Simulation summary

[DFT-PBEsol] amorphous SiO2 surface with 4.1 OH groups per nm², band of the Si-O stretch of OH bonded to Si (mixed with the motion of the slab's own bonds; the 2nd highest in wavenumber of 3 such; 3 modes per cell) at the reacting site after the step O-H* + O-Ru(C5H5)* → (O)2Ru* + CpH (earlier: RuCp2 binds at O-H and loses Cp as CpH), 1.5 nm² supercell (remark: not checked against measurements; one small patch, and a learned potential made the glass; the product may have lower forms): surface-normal component of the infrared intensity per cell = 42 km/mol